Computed values

At the DFT (r2SCAN) level, ordered Sn0.5Ge0.5S (Pmn2_1) shows an ion-clamped dielectric constant (r²SCAN) of 12.95. At the hybrid DFT (HSE06) level, HgGa2GeP4 (Pmn2_1) (temperature: 300, grain: 50) shows a lattice thermal conductivity along the c axis at 300 K (BTE, HSE06) of 13.93 W/m-K and a proportion of κ_lat remaining with grain-boundary scattering in 50 nm grains at 300 K (HSE06 hybrid functional) of 28 %. At the DFT (r2SCAN) level, a (3-1-21)-oriented ZrNb6 surface (R-3) shows a workfunction of 4.4 eV. At the DFT (r2SCAN) level, Mg2B2O (R-3m) shows a crystal density of 2.99 g cm⁻³, an energy relative to the most stable decomposition products of 82 meV atom⁻¹, a cohesive energy of 4.95 eV per atom and a DOS at the Fermi level of 0.13 per eV per atom. According to DFT (r2SCAN), a (110)-oriented LiVN2 surface (I-42d) has a surface energy of 1.8 J/m^2. At the DFT (r2SCAN) level, BeB2S4 (Pc) shows a crystal density of 2.64 g cm⁻³, an energy relative to the most stable decomposition products of 42 meV atom⁻¹ and a cohesive energy of 4.66 eV per atom. At the DFT (r2SCAN) level, half-Heusler TiNiGe shows a bulk modulus of 160 GPa. According to DFT (r2SCAN), Sr4Ge3O10 (I4/mmm) (temperature: 300) has a κph ∥ c (300 K, BTE, r2SCAN) of 4.68 W/m-K. According to r2SCAN+rVV10, ZnIn2SnP4 (I-4) has a cell volume per atom of 24 Å³/atom. At the DFT (r2SCAN) level, Hf4C3 (Cmmm) shows a cell volume per atom of 14 Å³/atom. According to DFT (r2SCAN), Si3Te2O12 (R-3) has an enthalpy of formation of -2.0 eV per atom. According to hybrid DFT (HSE06), ZnSnN2 (P3m1) has a cell volume per atom of 12 Å³/atom. According to DD-r2SCANH, Be2Al2O5 (C222_1) has a calculated bandgap energy of 10.2 eV. According to DFT (r2SCAN), the (10-11) surface of NiTiTe2 (P-3m1) has a workfunction of 4.5 eV. According to DFT (r2SCAN), KNaLiAs (Pmn21) has a bulk modulus of 18 GPa. At the hybrid DFT (HSE06) level, TiNBr (P4/nmm) shows a calculated direct band gap of 1.56 eV. At the r2SCAN+rVV10 level, HgTe9 (C2) shows a crystal density of 6.66 g cm⁻³, an energy relative to the most stable decomposition products of 4 meV atom⁻¹ and a cohesive energy of 2.33 eV per atom. At the r2SCAN+DMFT at 600 K, paramagnetic, with an assumed rate for phonons level, BaSrCrWO6 (F-43m) (double counting: following, bands: r2scan, kelvin: 600) shows a ρ(T = 600 K) calculated within DMFT of 307 uOhm cm and a thermopower at 600 K from DMFT of -12 μV K⁻¹. At the r2SCAN, from the Fermi surface level, Sn4As (R-3m) shows a direction-averaged plasma frequency of 6.36 eV. At the DFT (r2SCAN) level, HfTa2Nb5 (P4/mmm) shows a crystal density of 11.27 g cm⁻³ and a DOS at the Fermi level of 1.47 per eV per atom. According to DFT (PBEsol), LiAg2Ge (Fm-3m) has a shear modulus of 27 GPa and a Young's modulus E of 74 GPa. According to HSE06 with spin-orbit coupling where it matters, at 300 K, HgGa2Si6S2 (P-3m1) has an electron density-of-states effective mass (HSE06) of 0.88 m_0. At the DFT (r2SCAN) level, CoGa3 (P4_2/mnm) shows a crystal density of 7.28 g cm⁻³, an energy relative to the most stable decomposition products of -31 meV atom⁻¹, a cohesive energy of 3.50 eV per atom and a DOS at the Fermi level of 0.20 per eV per atom. According to MPB, on r2SCAN with the gap of HSE06, Sr2AlTa3O11 (R-3c) has a shortest wavelength with anomalous dispersion in a waveguide of 593 nm.